PET-OMAD-S+D3(BJ) (machine-learned potential) predicts that trigonal SrCaPCl (P3m1) has a single-crystal elastic constant C11 of 64.69 GPa, a single-crystal elastic constant C12 of 23.73 GPa, a single-crystal elastic constant C13 of 27.63 GPa, a single-crystal elastic constant C33 of 71.07 GPa and a single-crystal elastic constant C44 of -0.47 GPa.